## TaPt$_2$Be (#123), (101)-oriented surface
r2SCAN results
surface energy: 2.33 J/m2

## Cs$_2$Ge$_2$S$_5$ (#15), (010)-oriented surface
r2SCAN+rVV10 results
surface energy: 0.22 J/m2

## NdMoBO6 (P21/c), (10-1) surface
r2SCAN results
surface energy: 0.81 J/m2

## NbMoBC (#63), (111)-oriented surface
r2SCAN results
surface energy: 2.28 J/m2